antiparallel bilayer of GaSe-type AlS on PtS2 midway between AbC AccA and AbC BaaB stacking, stacking sequence read from the bottom up, capital letters denote anions, lattice-matched by strain; rev-vdW-DF2 (remark: not checked against measurements); energy relative to AbC AccA stacking: 18.52 meV per unit cell; interlayer spacing between the facing atomic planes: 3.146 Å; electrostatic potential step (vacuum above minus below): 185.6 mV
bilayer of GaSe-type GaInSe2 (Se-In-Ga-Se from the bottom) on ZrSe2 in AbC CbbC stacking, stacking sequence read from the bottom up, capital letters denote anions, lattice-matched by strain; optB86b-vdW (remark: not checked against measurements; sensitive to the choice of valence shells); energy relative to AbC AccA stacking: 78.09 meV per unit cell; interlayer spacing between the facing atomic planes: 3.627 Å
a bilayer of GaSe-type GaInS2 (S-In-Ga-S from the bottom) on SnSe2 in AbC BaaB stacking, sites lettered from the bottom, anions in capitals, strained to a common lattice; LDA (remark: not checked against measurements); energy relative to AbC AccA stacking: 9.11 meV per unit cell; interlayer spacing between the facing atomic planes: 2.906 Å; electrostatic potential step (vacuum above minus below): 266.3 mV; interlayer shear mode of rigid layers: 14.8 cm-1; interlayer breathing mode of rigid layers: 26.7 cm-1